Q: What does r2SCAN give for Pt2MoTa (No. 139)?
A: The electron occupation of the 5d subshell per tantalum atom is 3.9, the occupied Ta 5d band centre relative to E_F is -3.09 eV, the electron occupation of the 4d subshell per molybdenum atom is 5.3, the occupied Mo 4d band centre relative to E_F is -2.67 eV, the electron occupation of the 5d subshell per platinum atom is 8.8 and the occupied Pt 5d band centre relative to E_F is -4.44 eV.